{"compound": "BaLaGaO4", "space_group": "P212121", "system": "Ge substituting for Ga, 1 in 4", "method": "MACE-MPA-0 (machine-learned potential)", "substitution energy [eV]": 0.54}
{"compound": "RhRu5", "space_group": "Pmm2, #25", "method": "vdW-DF-cx", "density of states within about 0.4 eV of the Fermi level [states/eV per atom]": 0.918}